First-principles data

rhombohedral Zn₃TeO₆ (R3, #146) / DFT-r2SCAN / magnetization M: 0.00 μB/atom
monoclinic La₃MoS₆ (P2₁/m, #11) / r²SCAN+rVV10 / magnetization M: 0.00 μB/atom
tetragonal ZrTcO₄ (P-42₁m, #113) / DFT-r2SCAN / magnetization M: 0.00 μB/atom
rhombohedral CaSn(CO₃)₂ (R-3, #148) / DFT-r2SCAN / magnetization M: 0.00 μB/atom
MnSi (Cmcm) / DFT-r2SCAN / magnetization M: 0.00 μB/atom [expt.: MnSi (phase not stated): saturation moment per atom = 0.2 μB (spontaneous moment from magnetization)]
triclinic Al₂O₂(O₂) (P-1, #2) / DFT-r2SCAN / magnetization M: 0.00 μB/atom
cubic W₅O₁₂ (P2₁3, #198) / r²SCAN+U / magnetization M: 0.00 μB/atom
monoclinic InVTe₃ (P2₁/m, #11) / r²SCAN+rVV10 (remark: the magnetic order is undecided) / magnetization M: 0.40 μB/atom
Y3BO3N2 (R3m) / DFT-r2SCAN / magnetization M: 0.00 μB/atom
monoclinic MgGe₂Bi₂ (C2/m, #12) / r²SCAN+rVV10 / magnetization M: 0.00 μB/atom
tetragonal Cr₂SnGe (I4/mmm, #139) / DFT-r2SCAN / magnetization M: 0.00 μB/atom
triclinic NbS₄ (P-1, #2) / r²SCAN+rVV10 / magnetization M: 0.00 μB/atom
monoclinic ZnSnSb₂ (P2/m, #10) / r²SCAN+rVV10 / magnetization M: 0.00 μB/atom
Tm2Ge3Te6 (C2) / r²SCAN+rVV10 (remark: 4f moments left out) / magnetization M: 0.00 μB/atom
monoclinic V₂Pd₃Au (Cm, #8) / DFT-r2SCAN / magnetization M: 0.00 μB/atom
orthorhombic Nb₃N (Pnma, #62) / DFT-r2SCAN / magnetization M: 0.00 μB/atom
monoclinic VTeF (P2/m, #10) / r²SCAN+rVV10 (remark: the magnetic order is undecided) / magnetization M: 0.68 μB/atom
trigonal NaLi₃Bi₂ (P-3m1, #164) / optB86b-vdW / magnetization M: 0.00 μB/atom
Sn2GeO6 (P21/c) / r²SCAN+rVV10 / magnetization M: 0.00 μB/atom
rhombohedral Zn₃ScN₃ (R-3, #148) / DFT-r2SCAN / magnetization M: 0.00 μB/atom
rhombohedral ScTi₄Co₃Pd₁₂ (R3m, #160) / DFT-PBEsol (remark: the magnetic order is undecided) / magnetization M: 0.14 μB/atom
BiCu4O3 (Cc) / r²SCAN+rVV10 / magnetization M: 0.00 μB/atom
orthorhombic Y₂BiO₅ (Immm, #71) / r²SCAN+rVV10 / magnetization M: 0.00 μB/atom
BCN (P-3m1) / DFT-r2SCAN / magnetization M: 0.00 μB/atom
trigonal Co₃Mo₈N₁₂ (P-31m, #162) / DFT-r2SCAN (remark: the magnetic order is undecided) / magnetization M: 0.00 μB/atom
hexagonal K₃PtI (P-6m2, #187) / r²SCAN+rVV10 / magnetization M: 0.00 μB/atom
antiperovskite MgCo₃C (Pm-3m, #221) / DFT-PBEsol / magnetization M: 0.20 μB/atom
rhombohedral YFe₂IrB₂ (R-3m, #166) / DFT-r2SCAN / magnetization M: 0.00 μB/atom
monoclinic Ni₃MoO₆ (C2/m, #12) / r²SCAN+U / magnetization M: 0.20 μB/atom
orthorhombic TaCo₂As₃ (Pnma, #62) / r²SCAN+rVV10 / magnetization M: 0.00 μB/atom
tetragonal Ti₄Cr₂AlSn (P-4m2, #115) / DFT-r2SCAN / magnetization M: 0.11 μB/atom
monoclinic TaFe₂As₃ (C2/m, #12) / r²SCAN+rVV10 / magnetization M: 0.85 μB/atom